The (10-10) surface of Fe6AlGe (P-6m2) was studied in r2SCAN, where its surface energy equals 1.69 J/m².
A (21-6)-oriented surface of Br6Cd3Li6Mg2Te6Zn (Pm) was studied in r2SCAN, where its surface energy equals 0.24 J/m².
A (100)-oriented surface of CaCu5O12V2 (Pn-3) was studied in r2SCAN, where its surface energy equals 0.94 J/m².
Within r2SCAN, the (11-20) surface of La3Si2 (R-3) is found to have a surface energy of 0.88 J/m².
A (150)-oriented surface of MgO3Zn2 (Immm) was studied in r2SCAN, where its surface energy equals 1.13 J/m².
Within r2SCAN, a (011)-oriented surface of B3Ba3FO9Zn2 (Pnma) is found to have a surface energy of 0.76 J/m².
A (10-11)-oriented surface of Re3Sc2V (R-3m) was studied in r2SCAN, where its surface energy equals 2.78 J/m².
Within r2SCAN, a (10-10)-oriented surface of AlIrO3 (P63/mmc) is found to have a surface energy of 2.26 J/m².
A (0001)-oriented surface of Ag15Li5Po3 (P-3) was studied in r2SCAN, where its surface energy equals 0.16 J/m².
A (10-14)-oriented surface of F6InLu (R-3) was studied in r2SCAN, where its surface energy equals 0.89 J/m².
A (110)-oriented surface of BaSc2Te4 (Cmcm) was studied in r2SCAN, where its surface energy equals 0.38 J/m².
Within r2SCAN, a (10-11)-oriented surface of N2ScTa (P63/mmc) is found to have a surface energy of 2.72 J/m².
A (001)-oriented surface of Ba2F5Tl (Cm) was studied in r2SCAN+rVV10, where its surface energy equals 0.18 J/m².
A (20-21)-oriented surface of sudburyite (PdSb) was studied in r2SCAN+rVV10, where its surface energy equals 1.00 J/m².
A (21-30)-oriented surface of B16MnRe7 (P-6m2) (without spin polarization) was studied in r2SCAN, where its surface energy equals 3.67 J/m².
The (0001) surface of RuPt2 (P-3m1) was studied in r2SCAN, where its surface energy equals 1.54 J/m².
A (104)-oriented surface of Ge3LaNi3 (P4/nmm) (without spin polarization) was studied in r2SCAN, where its surface energy equals 1.01 J/m².
A (10-1)-oriented surface of GaGe3NbTi (C2) was studied in r2SCAN, where its surface energy equals 1.59 J/m².
A (110)-oriented surface of HgK2Te (Fm-3m) was studied in r2SCAN+rVV10, where its surface energy equals 0.34 J/m².
Within r2SCAN+rVV10, a (011)-oriented surface of AsBr3Rb4 (P21) is found to have a surface energy of 0.19 J/m².
Within r2SCAN, the (110) surface of Co15AuGa16 (Fm-3m) is found to have a surface energy of 1.46 J/m².
Within r2SCAN, a (10-11)-oriented surface of In6MgN7Ni21 (R-3) (without spin polarization) is found to have a surface energy of 1.58 J/m².
Within r2SCAN, a (11-20)-oriented surface of GeTh (P63/mmc) is found to have a surface energy of 0.87 J/m².
Within r2SCAN, a (010)-oriented surface of Fe2Mn6V7 (P2/m) is found to have a surface energy of 2.27 J/m².
A (-111)-oriented surface of As7CIn7S32Sn (P1) was studied in r2SCAN+rVV10, where its surface energy equals 0.40 J/m².
Within r2SCAN, a (010)-oriented surface of CuHfKSe3 (Cmcm) (remark: may be polar) is found to have a surface energy of 0.69 J/m².
A (001)-oriented surface of CuSe4Tl2V (C2) was studied in r2SCAN+rVV10, where its surface energy equals 0.22 J/m².
Within r2SCAN+rVV10, a (11-1)-oriented surface of B7F64FeSb8 (Pm) is found to have a surface energy of 0.19 J/m².
Within r2SCAN, a (110)-oriented surface of Au7Cd (I4/mmm) (remark: perhaps lowered by a distortion) is found to have a surface energy of 0.94 J/m².
A (100)-oriented surface of xenotime-type O4PSc was studied in r2SCAN, where its surface energy equals 0.75 J/m².
A (100)-oriented surface of Bi5O36PbPtSc5Sr12 (P1) was studied in r2SCAN (remark: may be polar), where its surface energy equals 1.29 J/m².
The (111) surface of La2O3 (Pbcn) was studied in r2SCAN, where its surface energy equals 0.96 J/m².